crystal	symmetry	method	remark	result	measured
ScAuF4	R-3m	PET-MAD-S 1.6+D3(BJ) (machine-learned potential)	-	formation energy from the elements -2.89 eV per atom	-
B2NAs	P-6m2, No. 187	rVV10	-	average volume per atom 14.0 Å³ per atom	-
Cd4SiS6	Cc, No. 9	PBE+D4	-	directional harmonic mean hole mass ⟨1/mh*⟩⁻¹ 1.285 m₀	-
rocksalt titanium carbide	Fm-3m, No. 225	PBEsol	doubtful	Hill-averaged shear modulus GH 188.3 GPa; E_VRH 457.2 GPa; Poisson's ratio from the Hill-averaged bulk and shear moduli 0.214; vL (polycrystal) 10.15 km/s; transverse elastic wave velocity in the polycrystal 6.124 km/s; θD from elastic constants 938.7 K	shear modulus = 182 GPa (cubic, polycrystal, 293 K, isotropic average from single-crystal data), Young's modulus = 462 GPa (5% porosity), Poisson's ratio = 0.19 (bulk value), longitudinal speed of sound = 10.12 km/s (ceramic, ultrasonic pulse-echo), transverse speed of sound = 6.1 km/s (ceramic, 96% dense, pulse-echo ultrasonic), Debye temperature = 845 K (calorimetric)